DFT results

Within r2SCAN, Sr2ZnSiS5 (space group P21/c) is found to have a cell volume per atom of 23.2 Å³/atom.

trigonal Na2ZrI6 (space group P-31m) was studied in r²SCAN+rVV10, where its cell volume per atom equals 37.3 Å³/atom.

monoclinic Sm5Ni3C (space group P2_1/m) was studied in r2SCAN, where its cell volume per atom equals 22.1 Å³/atom.

Mg2V3S5 (space group C2/m) was studied in r2SCAN, where its cell volume per atom equals 16.6 Å³/atom.

Within r2SCAN, rhombohedral Sr2Fe5Pt12 (space group R-3m) is found to have a cell volume per atom of 16.8 Å³/atom.

monoclinic BiRuO5 (space group C2/c) was studied in r²SCAN+rVV10, where its cell volume per atom equals 12.9 Å³/atom.

monoclinic Ba3Sb2P4 (space group P2_1) was studied in r2SCAN, where its cell volume per atom equals 32.0 Å³/atom.

triclinic Mg6Mo2O9 (space group P-1) was studied in r²SCAN+U, where its cell volume per atom equals 10.1 Å³/atom.

Within r2SCAN, orthorhombic YInTiO5 (space group Pnma) is found to have a cell volume per atom of 12.3 Å³/atom.

Within r2SCAN, rhombohedral Rb2GeIr3O12 (space group R-3m) is found to have a cell volume per atom of 13.9 Å³/atom.

Within r²SCAN+U, orthorhombic Gd2Ni2O5 (space group Pnma) is found to have a cell volume per atom of 12.7 Å³/atom.

orthorhombic CHPNF5 (space group Pnma) was studied in HSE06+D3, where its cell volume per atom equals 14.5 Å³/atom.

MnCrF7 (space group C2) was studied in r²SCAN+U+rVV10, where its cell volume per atom equals 11.8 Å³/atom.

Within r2SCAN, triclinic BaSr2MoSe6 (space group P1) is found to have a cell volume per atom of 30.1 Å³/atom.

Within r²SCAN+rVV10, monoclinic Ti3NbAs5 (space group C2/m) is found to have a cell volume per atom of 18.1 Å³/atom.

Within r2SCAN, orthorhombic Y2Fe3Si4 (space group Cmcm) is found to have a cell volume per atom of 16.1 Å³/atom.